We ran PBEsol on LaY3O6 (space group R3) ((0001) plane strained biaxially by -1.2%) and found that its strain along the (0001) plane normal is 1.399 %.

We ran PBEsol on Ti3Ir3GeSi2 (space group P-6) ((0001) plane strained biaxially by +2%) and found that its strain along the (0001) plane normal is -1.796 %.

When In2GaN3 (space group P3m1) ((0001) plane strained biaxially by -1.5%) is calculated with PBEsol, the strain along the (0001) plane normal is 0.997 %.

When TaNb4C5 (space group R-3m) ((0001) plane strained biaxially by +3%) is calculated with PBE, the strain along the (0001) plane normal is -2.110 %.

When HgCd2Zn2S5 (space group R3m) ((0001) plane strained biaxially by +2%) is calculated with PBE, the strain along the (0001) plane normal is -1.439 %.

We ran PBE on GaAlAsSb (space group R3m) ((0001) plane strained biaxially by +2%) and found that its strain along the (0001) plane normal is -0.930 %.

When TaNbMoP3 (space group P3m1) ((0001) plane strained biaxially by +1%) is calculated with PBEsol, the strain along the (0001) plane normal is -0.762 %.

When hexagonal diamond Si (space group P63/mmc) (-0.75% biaxial strain in the (0001) plane) is calculated with PBEsol, the strain along the (0001) plane normal is 0.281 %.

When CdHgSeTe (space group P3m1) ((0001) plane strained biaxially by -1%) is calculated with r2SCAN, the strain along the (0001) plane normal is 0.815 %.

We ran PBEsol on TaTi4C5 (space group R-3m) ((0001) plane strained biaxially by -1.5%) and found that its strain along the (0001) plane normal is 0.883 %.

When Ga2AlN3 (space group P3m1) ((0001) plane strained biaxially by -1.5%) is calculated with PBEsol, the strain along the (0001) plane normal is 0.757 %.

When NbW3Se8 (space group P-6m2) ((0001) plane strained biaxially by +3%) is calculated with r2SCAN+rVV10, the strain along the (0001) plane normal is -1.204 %.